Computed values

HSE06 ΔSCF on r²SCAN geometries gives a v_{O}-v_{O} pair in zircon-type hafnium silicate (charge -2, atom: Hf with 5 O at 2.12 to 2.51 Å and 2 Si at 2.65 to 2.75 Å, 1.6 Å from the defect) (remark: such values missed their lab check, which had only other elements; the frozen core may make Hf's shifts 10 to 20% too large) a Hf 4f core-level binding energy shift from the defect-free crystal of -3.04 eV.